Within r2SCAN+rVV10, a gain peak (mostly the Si-O stretch of O bonded to Si and Sn) in the infrared difference spectrum (after less before, reacting groups only, field normal to the surface, 20 cm-1 line width) of the step O-SiMe3* + Sn(NMe2)4 → O-Sn(NMe2)3* + SiMe3(NMe2) (earlier: SiMe3(NMe2) binds at O-H and loses NMe2 as HNMe2) on α-cristobalite SiO2(101) with 4.9 single silanols per nm² (1.6 nm² cell) (remark: such values missed their lab check in r2SCAN+rVV10; the product may have lower forms) is found to have a harmonic vibrational wavenumber ν̃ of 1068 cm^-1.